Hf-site Nb in O-enriched Mo(110)/m-HfO₂(010)/Mo(110) (+5.6 O/nm²), 3.2 Å from the electrode's outer plane at interface 1, in the monoclinic HfO2, at a site bonded to 7 O, 9.4×10¹³ per cm² | LAK (remark: one site in one model) | number of Bader electrons that the electrode gains from the defect 0.33 | Bader charge of the Nb atom 2.86 e
gaseous CuCp(N2), name: (cyclopentadienyl)(dinitrogen)copper | ωB97M-V//ωB97X-D3(BJ) | C 2p share of the orbital emptied by vertical ionization 80 % | Cu 3d share of the orbital emptied by vertical ionization 15 % | root-mean-square radius of the orbital emptied by vertical ionization 1.9 Å